Calculated properties

| Crystal | Space group | Case | Method | Remark | Result |
|---|---|---|---|---|---|
| o-Hf0.5Zr0.5O2(100) on a-SiO2 | - | O atom (bonded to 1 H at 0.98 Å, 1 Si at 1.67 Å and 1 Hf at 2.35 Å; bonded to the added H; 0.5 Å into the amorphous SiO2 from the interface) at an O vacancy with added 2 H (charge +4; 0.7 Å into the amorphous SiO2 from the interface) in a stack | HSE06 ΔSCF | atoms' shifts narrowly missed their lab check; one small model of the interface; the alloy is an ordered stand-in; the passivant doesn't stay bonded at the defect | O 1s core-level shift relative to the same atom in the defect-free structure 3.26 eV |
| amorphous 1:3:6 indium-gallium-zinc oxide | - | O atom (bonded to 4 Zn; 3.30 Å from the defect) at an O vacancy (charge 0; the missing O was bonded to 2 Ga and 1 Zn; nearest metals Ga at 1.0 Å, Ga at 2.0 Å, Zn at 2.4 Å, Zn at 3.1 Å and Zn at 3.6 Å) | LAK on r2SCAN geometries | such values missed their lab check; a learned potential made the glass | nuclear quadrupole coupling constant C_Q of ¹⁷O -0.89 MHz |
| GaSb | F-43m | (111) biaxial tension, equal in-plane strains, zero out-of-plane normal stress | RPBE | - | true stress averaged over the two in-plane directions at ε_biax = 12% 6.36 GPa; true stress averaged over the two in-plane directions at ε_biax = 14% 6.71 GPa; true stress averaged over the two in-plane directions at ε_biax = 16% 6.91 GPa; true stress averaged over the two in-plane directions at ε_biax = 18% 7.00 GPa; true stress averaged over the two in-plane directions at ε_biax = 20% 7.01 GPa; true stress averaged over the two in-plane directions at ε_biax = 22% 6.94 GPa |
| perfect crystal of fcc Cu | - | T = 0 K, uniaxial strain along the (22-1) normal, lateral lattice fixed and shear held at zero, smallest cell, slip excluded | RPBE | not checked against measurements | ideal tensile strength (ITS, max. normal stress) 17.5 GPa |
| zinc-blende SiGe | - | V_Ge–H_i center, chemically ordered alloy, total spin moment of 1 μ_B in the 0 charge state and 0 μ_B in the -1 charge state | DD-r2SCAN | the same atoms are lower as another defect; the spin is unsure; a lower electronic state was found; such values missed their lab check | vertical transition energy for radiative electron capture, initial charge state 0 0.25 eV; vertical excitation energy from the VBM to the defect level, initial charge state 0 0.85 eV |
| polar orthorhombic (Pca21) HfO2 with S on 1.56% of the anion sites | - | stress-free, Hf32O63S cell, uniform polarization reversal with oxygen crossing the cation planes, through Pbcm | PBEsol | the same calculation in r2SCAN+rVV10 missed its lab check; real films switch at far lower fields | intrinsic Ec from the steepest slope of the path (forward) 16.5 MV/cm; intrinsic coercive field from the maximum slope of the switching path, backward 16.5 MV/cm |
| a Si vacancy near the interface of Al2O3 on Si(001) | - | 4.6 Å into the Si from interface 1, the upper (001) face of Si against Al2O3, at a site bonded to 4 Si, Fermi level at the VBM of Si, against Si | r2SCAN | one site in one model; a nearby site is lower; a lower state of another sort isn't counted; not checked against measurements | E^f (q = +2) 3.71 eV |
| WC | P-6m2 | bound Cl–vacancy pair, with the vacancy on the W site, | r2SCAN+rVV10 on rescaled r2SCAN geometries | not checked against measurements; the small cell strains the interstitial, raising its energy | log10 of the vacancy-to-host-atom ratio at which half of the chlorine is trapped at 100 °C -91.5; log10 of the vacancy-to-host-atom ratio at which half of the chlorine is trapped at 400 °C -50.9; log10 of the vacancy-to-host-atom ratio at which half of the chlorine is trapped at 800 °C -32.0 |